First-principles data

C10H28ClN5O11S (C2); r²SCAN + SOC; r2SCAN gap with the coupling: 4.04 eV
Ba2PF (P3m1); r²SCAN + SOC; r2SCAN gap with the coupling: 1.38 eV
monoclinic Ag₂Al₂GeO₆ (#12); r²SCAN + SOC; r2SCAN gap with the coupling: 1.96 eV
triclinic C₂₉H₂₉NO₈S₂ (#1); r²SCAN + SOC; r2SCAN gap with the coupling: 4.03 eV
LiBaNb2O6F (I-4m2); r²SCAN + SOC; r2SCAN gap with the coupling: 2.35 eV
tetragonal PtS (#131); r²SCAN + SOC; r2SCAN gap with the coupling: 0.70 eV; vs expt.: band gap 0.64 eV (thermal gap)
triclinic C₁₄H₁₀Hg₂S₂ (#2); r²SCAN + SOC; r2SCAN gap with the coupling: 1.82 eV
C5H6ClN3 (P21/c); r²SCAN + SOC; r2SCAN gap with the coupling: 3.44 eV
rhombohedral CsBa₂IO₆ (#148); r²SCAN + SOC; r2SCAN gap with the coupling: 3.41 eV
trigonal CaTiTeO₆ (#163); r²SCAN + SOC; r2SCAN gap with the coupling: 3.18 eV
tetragonal BaIr₄In₂Ge₄ (#121); r²SCAN + SOC; r2SCAN gap with the coupling: 0.28 eV
monoclinic AgBiSnTe₃ (#11); r²SCAN + SOC; r2SCAN gap with the coupling: 0.39 eV
triclinic CdIn₂Se₃S (#1); r²SCAN + SOC; r2SCAN gap with the coupling: 1.46 eV
orthorhombic CaYAgTe₃ (#63); r²SCAN + SOC; r2SCAN gap with the coupling: 0.81 eV
triclinic C₁₁H₇ClN₄O (#2); r²SCAN + SOC; r2SCAN gap with the coupling: 2.56 eV
trigonal RbVWO₆ (#149); r²SCAN + SOC; r2SCAN gap with the coupling: 2.04 eV
trigonal CsPbScI₆ (#149); r²SCAN + SOC; r2SCAN gap with the coupling: 2.39 eV
monoclinic C₄H₂Cl₂N₄O₃ (#14); r²SCAN + SOC; r2SCAN gap with the coupling: 3.31 eV
monoclinic C₆H₁₄Mo₂N₂O₈S₄Zn (#4); r²SCAN + SOC; r2SCAN gap with the coupling: 2.70 eV
monoclinic C₁₀H₁₀N₆O (#15); r²SCAN + SOC; r2SCAN gap with the coupling: 3.59 eV
monoclinic C₁₂H₁₀Br₂CdN₄S₂ (#15); r²SCAN + SOC; r2SCAN gap with the coupling: 1.46 eV
trigonal CsPa(AsO₄)₂ (#164); r²SCAN + SOC; r2SCAN gap with the coupling: 2.97 eV
β-SiBr₄; r²SCAN + SOC; r2SCAN gap with the coupling: 4.60 eV
monoclinic C₆H₈K₂O₈ (#14); r²SCAN + SOC; r2SCAN gap with the coupling: 5.36 eV